{"compound": "NaLi₂F₃", "space_group": "Immm, #71", "method": "PBE", "remark": "doubtful; without LO-TO splitting", "highest zone-center phonon frequency [cm-1]": 431}
{"compound": "K₄HgP₂", "space_group": "R-3m, #166", "method": "GW (G0W0@PBE)", "computed band gap [eV]": 1.88}
{"compound": "Pb₃Sn₂ZnS₆", "space_group": "P4mm, #99", "method": "PET-MAD-S 1.6 (machine-learned potential)", "remark": "without LO-TO splitting", "highest zone-center phonon frequency [cm-1]": 338}
{"compound": "ScGaO₃", "space_group": "P6₃/mmc, #194", "system": "+2% uniaxial strain along [0001]", "method": "PBEsol", "energy relative to the unstrained cell [meV/atom]": 2.440, "uniaxial stress, positive in tension [GPa]": 3.812}
{"compound": "Ta₂O₅", "space_group": "Cmmm, #65", "system": "+0.8% uniaxial strain along [100]", "method": "PBEsol", "remark": "doubtful", "mean electron effective mass [m_e]": 0.39}
{"compound": "Zn₂GeSe₃", "space_group": "P3m1, #156", "method": "HSE06@PBE", "computed smallest direct gap [eV]": 1.949}
{"compound": "M'-YTaO4", "space_group": "P2/c", "system": "-1.5% biaxial strain in the (100) plane", "method": "MACE-MPA-0 (machine-learned potential)", "energy relative to the unstrained cell [meV/atom]": 4.357, "mean in-plane stress, positive in tension [GPa]": -3.767}
{"compound": "SnSi₅C₆", "space_group": "R3, #146", "method": "GFN1-xTB (tight binding)", "mean electron effective mass [m_e]": 0.62}
{"compound": "Ni4AlAs3", "space_group": "P-6m2", "system": "-1.5% uniaxial strain along [0001]", "method": "PET-MAD-S 1.6 (machine-learned potential)", "volume [Å³/atom]": 13.8}
{"compound": "Mg₄TiSnO₈", "space_group": "P2/m, #10", "method": "MACE-MPA-0+D3(BJ) (machine-learned potential)", "volume [Å³/atom]": 10.8}
{"compound": "Hf₄PdCd", "space_group": "C2/m, #12", "system": "-3% uniaxial strain along [010]", "method": "PBE", "lattice constant a [Å]": 12.50, "lattice constant b [Å]": 3.146, "lattice constant c [Å]": 6.495, "density [g/cm³]": 12.55, "mean distance to the nearest neighbour [Å]": 2.981, "shortest distance from Cd to its first shell of neighbours [Å]": 3.029}
{"compound": "VTiTaC₃", "space_group": "I4mm, #107", "method": "PBE", "volume [Å³/atom]": 10.2}